Computed values

R-Nb<sub>2</sub>O<sub>5</sub>
functional: r²SCAN+rVV10
lowest optic-mode frequency ω<sub>opt</sub>,min: 124 1/cm
highest phonon frequency at Γ with the non-analytical term correction: 995 1/cm

alpha-LaB<sub>3</sub>O<sub>6</sub>
functional: r²SCAN+rVV10
lowest optic-mode frequency ω<sub>opt</sub>,min: 109 1/cm
highest phonon frequency at Γ with the non-analytical term correction: 1566 1/cm
total width Δω of the hyperbolic spectral ranges: 740 1/cm
frequency of the softest polar mode: 146 1/cm

FeOCl-type ZrNBr
functional: r²SCAN+rVV10
lowest optic-mode frequency ω<sub>opt</sub>,min: 54 1/cm
highest phonon frequency at Γ with the non-analytical term correction: 707 1/cm

trigonal BaPb<sub>2</sub>I<sub>6</sub> in P-31m
functional: r²SCAN+rVV10
lowest optic-mode frequency ω<sub>opt</sub>,min: -8 1/cm
phonon ω<sub>max</sub>: 124 1/cm

HgNbVO6 in Cm
functional: r²SCAN+D4
lowest optic-mode frequency ω<sub>opt</sub>,min: -38 1/cm
highest phonon frequency at Γ with the non-analytical term correction: 981 1/cm

ZrTi2S6 in R-3
functional: r²SCAN+rVV10
lowest optic-mode frequency ω<sub>opt</sub>,min: 73 1/cm
highest phonon frequency at Γ with the non-analytical term correction: 381 1/cm

orthorhombic ZrO(SO<sub>4</sub>) in Cmc2<sub>1</sub>
functional: r²SCAN+D4
lowest optic-mode frequency ω<sub>opt</sub>,min: 73 1/cm
highest phonon frequency at Γ with the non-analytical term correction: 1276 1/cm
total width Δω of the hyperbolic spectral ranges: 664 1/cm
frequency of the softest polar mode: 90 1/cm

orthorhombic CsCuSe<sub>4</sub> in P2<sub>1</sub>2<sub>1</sub>2<sub>1</sub>
functional: r²SCAN+rVV10
lowest optic-mode frequency ω<sub>opt</sub>,min: 18 1/cm
highest phonon frequency at Γ with the non-analytical term correction: 242 1/cm
in-phase vibration frequency of Cs and its periodic replicas: 63 1/cm

antiperovskite Mg<sub>3</sub>AsN
functional: r²SCAN+rVV10
lowest optic-mode frequency ω<sub>opt</sub>,min: 145 1/cm
highest phonon frequency at Γ with the non-analytical term correction: 636 1/cm
total width Δω of the hyperbolic spectral ranges: 0 1/cm

PbSnS2 in Pmc21
functional: r²SCAN+rVV10
lowest optic-mode frequency ω<sub>opt</sub>,min: 29 1/cm
highest phonon frequency at Γ with the non-analytical term correction: 297 1/cm

Ga2S3 in C2
functional: r²SCAN+rVV10
lowest optic-mode frequency ω<sub>opt</sub>,min: 83 1/cm
highest phonon frequency at Γ with the non-analytical term correction: 442 1/cm
total width Δω of the hyperbolic spectral ranges: 166 1/cm

tetragonal SrAg<sub>2</sub>I<sub>4</sub> in I422
functional: r²SCAN+rVV10
lowest optic-mode frequency ω<sub>opt</sub>,min: 37 1/cm
phonon ω<sub>max</sub>: 142 1/cm

hexagonal KTlTe<sub>2</sub> in P6<sub>3</sub>/mmc
functional: r²SCAN+rVV10
lowest optic-mode frequency ω<sub>opt</sub>,min: 29 1/cm
highest phonon frequency at Γ with the non-analytical term correction: 190 1/cm

rhombohedral Th<sub>3</sub>N<sub>4</sub> in R-3m
functional: r²SCAN+rVV10
lowest optic-mode frequency ω<sub>opt</sub>,min: 64 1/cm
highest phonon frequency at Γ with the non-analytical term correction: 633 1/cm
total width Δω of the hyperbolic spectral ranges: 246 1/cm

LiTaOCl4 in C2/m
functional: r²SCAN+rVV10
lowest optic-mode frequency ω<sub>opt</sub>,min: -52 1/cm
highest phonon frequency at Γ with the non-analytical term correction: 782 1/cm

orthorhombic NaAlBr<sub>4</sub> in Cmcm
functional: r²SCAN+rVV10
lowest optic-mode frequency ω<sub>opt</sub>,min: 14 1/cm
highest phonon frequency at Γ with the non-analytical term correction: 440 1/cm
in-phase vibration frequency of Na and its periodic replicas: 107 1/cm